Computed values

- an adatom of Ni on free-standing monolayer GaTe: r2SCAN+rVV10 (remark: a further charge may be stable) charge state with the lowest formation energy at midgap E_F 0.00 e
- OH on S's site in free-standing monolayer WSSe (Janus 2H): r2SCAN+rVV10 charge state with the lowest formation energy at midgap E_F 1 e
- freestanding 2H-phase WS2 monolayer with one S atom replaced by F under 4% in-plane biaxial tension: r2SCAN+rVV10 charge state with the lowest formation energy at midgap E_F 0.00 e
- an adatom of Au on free-standing monolayer WSe2 (2H) under 2% biaxial compression: r2SCAN+rVV10 charge state with the lowest formation energy at midgap E_F 0.00 e
- sulfur substituting for selenium in a free-standing black-phosphorus-like puckered GeSe monolayer: r2SCAN+rVV10 charge state with the lowest formation energy at midgap E_F 0.00 e
- Nb substituting for Mo next to Cl substituting for S in free-standing single-layer 2H-MoS2: r2SCAN+rVV10 charge state with the lowest formation energy at midgap E_F 0.00 e
- monolayer penta-PdSe2 (free-standing) containing Os_Pd: rev-vdW-DF2 charge state with the lowest formation energy at midgap E_F 0.00 e
- an adatom of Sc on free-standing monolayer 2H-MoSe2: HSE06 charge state with the lowest formation energy at midgap E_F 1 e, most positive thermodynamically stable charge 2 e, lowest accessible stable charge state q 0.00 e